Th₆N₅ (space group C2/m) by DFT (r2SCAN) → magnetization M 0.00 μB per atom
chalcopyrite CdSnAs₂ by DFT (r2SCAN) → magnetization M 0.00 μB per atom
PbPo (space group Fm3̄m) by hybrid DFT (HSE06) → magnetization M 0.00 μB per atom
La2(CN2)3 (space group R-3c) by hybrid DFT (HSE06) → magnetization M 0.00 μB per atom
AgCu₂SbS₄ (space group I4̄2m) by r2SCAN+rVV10 → magnetization M 0.00 μB per atom
CsMg₄Sb₂P (space group P4/mmm) by r2SCAN+rVV10 → magnetization M 0.00 μB per atom
BaPt₃Si (space group P4mm) by DFT (r2SCAN) → magnetization M 0.00 μB per atom
KBa₃Bi₄O₁₂ (space group Pmm2) by r2SCAN+rVV10 → magnetization M 0.00 μB per atom
CuIn₂AsTe₂ (space group I4̄m2) by DFT (r2SCAN) → magnetization M 0.00 μB per atom
Ge₂Te₃ (space group C2) by vdW-DF-cx → magnetization M 0.00 μB per atom
Ag₂CuRuO₄ (space group P2/m) by r2SCAN+U → magnetization M 0.00 μB per atom
GdMnO3 (space group Pnma) by r2SCAN+U → magnetization M 0.60 μB per atom
Dy₅Hg₂Bi (space group I4/mcm) by DFT (r2SCAN) (remark: 4f moments left out) → magnetization M 0.00 μB per atom
Tl₂MnCl₄ (space group I4/mmm) by r2SCAN+rVV10 → magnetization M 0.00 μB per atom
Sb₃AsTe₆ (space group P2₁/m) by r2SCAN+rVV10 → magnetization M 0.00 μB per atom
Ba₂PtAu (space group Amm2) by DFT (r2SCAN) → magnetization M 0.00 μB per atom